[DFT (r2SCAN)] rhombohedral As4 P1 Rh10 (R-3m): wavelength (dip in reflectance) = 440 nm, reflectance (dip in reflectance) = 37 %
[DFT (r2SCAN)] tetragonal Ga1 Hf4 Pt1 (P4/mcc): quadrupole coupling size (Ga) = 30.1 MHz, highest NQR line (Ga) = 15.0 MHz